| compound | symmetry | system | functional | remark | result |
|---|---|---|---|---|---|
| Cs2PdF6 | Fm-3m, No. 225 | conduction-band electrons | HSE06+SOC | - | Seebeck coefficient at 900 K (doping 1e+18 per cm³) -813 μV/K; Seebeck coefficient at 900 K (doping 1e+19 per cm³) -615 μV/K; Seebeck coefficient at 900 K (doping 1e+20 per cm³) -416 μV/K; Seebeck coefficient at 900 K (doping 1e+21 per cm³) -216 μV/K |
| Cu3Ta7O19 | P6_3/m, No. 176 | positive charge carriers (holes) | r²SCAN+SOC | The undoped crystal's own electrons and holes change the coefficient by 10 μV/K or more up to 10¹⁸ per cm³ at 900 K, and the second set's often at heavier doping and lower temperature too. Those values hang on the gap, and on giving electrons and holes the same relaxation time. r2SCAN usually makes a gap too narrow. In the DFT code and without spin-orbit coupling, HSE06 gives these bands a gap of 2.45 eV | Seebeck coefficient at 600 K (doping 1e+18 per cm³) 771 μV/K; Seebeck coefficient at 600 K (doping 1e+19 per cm³) 573 μV/K; Seebeck coefficient at 600 K (doping 1e+20 per cm³) 375 μV/K; Seebeck coefficient at 600 K (doping 1e+21 per cm³) 183 μV/K |
| VOF | P2_1, No. 4 | - | r²SCAN+U and HSE06 | - | largest longitudinal e 0.61 C/m²; largest longitudinal d 4.4 pC/N; largest shear d 11.4 pC/N; size of hydrostatic d 0.1 pC/N; largest longitudinal g 36.0 mV m/N; largest thickness coupling k2 1.0 % |
| SrTaO3 | P4/mbm, No. 127 | - | r2SCAN | - | states at Fermi level with spin-orbit coupling 0.24 per eV per atom |
| Y2AgBiO6 | R3 | - | r2SCAN | - | electronic permittivity 4.79; ionic permittivity 9.28; refractive index 2.19; birefringence 0.057; reflectance below the gap 0.139; electronic polarisability 19.7 Å³ per formula unit |
| zinc-blende CdS | F-43m | - | r2SCAN | signs depend on the cell's orientation | second-harmonic coefficient (d14) 16.4 pm/V |
| Y2TiVO6 | P21/c | at 600 K | r²SCAN+U | - | frequency below which heat is carried in 100 nm grains (50%) 77 cm-1; frequency below which heat is carried in 100 nm grains (90%) 276 cm-1 |
| Th6Mg23 | Fm-3m | - | r2SCAN | - | vibrational free energy (50 K) 31 meV/atom; vibrational free energy (100 K) 26 meV/atom; vibrational free energy (200 K) 7 meV/atom; vibrational free energy (298 K) -24 meV/atom; vibrational free energy (600 K) -161 meV/atom; vibrational free energy (1000 K) -401 meV/atom |
| ordered Sc1.5In0.5N | P6_3/mmc, No. 194 | - | r2SCAN | - | plasma energy 4.1 eV; root mean square Fermi speed 0.53 ×10⁶ m/s; states of both spins at Fermi level 0.35 per eV per atom; electron phonon coupling lambda 0.28; transport electron phonon coupling 0.32; phonon energy below which half of the transport coupling lies 19 meV |
| Ba2Zn2P2O | C2/m, No. 12 | - | HSE06 | - | electronic permittivity 7.27; refractive index 2.70; birefringence 0.250; reflectance below the gap 0.211; electronic polarisability 24.3 Å³ per formula unit |
| Cs3LaY2S6 | C2/m, No. 12 | - | r²SCAN+rVV10 | - | rms displacement along one axis at 298 K (Cs) 0.130 Å; rms displacement along one axis at 298 K (La) 0.091 Å; rms displacement along one axis at 298 K (Y) 0.089 Å; rms displacement along one axis at 298 K (S) 0.098 Å |
| Mg3Al2N4 | C2/c, No. 15 | positive charge carriers (holes) | r²SCAN+SOC | - | highest power factor over relaxation time (300 K) 15 ×10¹⁰ W/(m K² s); highest power factor over relaxation time (600 K) 29 ×10¹⁰ W/(m K² s); highest power factor over relaxation time (900 K) 39 ×10¹⁰ W/(m K² s) |